Simulation summary

When a neutral Zn vacancy (site 1 of 2) in Cd2Hg3Zn2Te7 in Cm (42-atom cell) is calculated with DFT (PBEsol), the theoretical HOMO-LUMO gap is 0.000 eV.
When In7FeSe8 in P3m1 (close pair) is calculated with HSE06+D3(BJ) (remark: doubtful: the run may have ended in a false, metastable or unconverged electronic or spin state), the theoretical HOMO-LUMO gap is 0.000 eV.
When a neutral niobium-site vacancy (V_{Nb}) in NbOCl₂Br in C2 (30 atoms/cell) is calculated with r2SCAN+D3(BJ), the theoretical HOMO-LUMO gap is 0.881 eV.
We ran BLYP on Ru substituting for In in wurtzite InAs in P63mc (12.5% Ru) and found that its theoretical HOMO-LUMO gap is 0.000 eV.
When europium substituting for barium (Eu_{Ba}) (10-fold site) in BaHBr₂ in P2/m (substituted fraction x = 1/8) is calculated with hybrid DFT (HSE06), the theoretical HOMO-LUMO gap is 4.127 eV, the net magnetic moment of the simulation cell (spin only) is 7 μB and the highest spin moment of any atom is 6.985 μB.
We ran optPBE-vdW on iron substituting for molybdenum (Fe_{Mo}) (next to 4 Mo and 4 W) in ordered W₀.₂₅Mo₀.₇₅ in Fm3̄m (dopant: Fe, 4.17%) (remark: doubtful: the moment doesn't fit the electron count, so bands are partly filled on this k-mesh) and found that its theoretical HOMO-LUMO gap is 0.000 eV.
We ran hybrid DFT (HSE06) on VGa₄O₈ in C2/m and found that its theoretical HOMO-LUMO gap is 3.203 eV and its highest spin moment of any atom is 0.868 μB.
We ran DFT (PBEsol) on Se substituting for P (next to 3 Ga and 1 In) in In4Ga4P3As5 in P3m1 (1 in 9) and found that its theoretical HOMO-LUMO gap is 0.000 eV.
When copper substituting for mercury (Cu_{Hg}) in ordered Hg₀.₅Mg₀.₅Se₀.₅Te₀.₅ in R3m (substituted fraction x = 1/7) is calculated with MS2, the theoretical HOMO-LUMO gap is 0.000 eV.
We ran hybrid DFT (HSE06) on a neutral silver-site vacancy (V_{Ag}) in AgAuCa₄N₂ in Pm (32 atoms/cell) and found that its theoretical HOMO-LUMO gap is 0.000 eV.
When rhenium substituting for silicon (Re_{Si}) in Mg₂SiO₄ in Cmc2₁ (substituted fraction x = 1/6) is calculated with DFT (PBEsol), the theoretical HOMO-LUMO gap is 0.267 eV.
When Sn substituting for Sb in BaCuSb in P63/mmc (1 in 8) is calculated with hybrid DFT (HSE06), the theoretical HOMO-LUMO gap is 0.000 eV.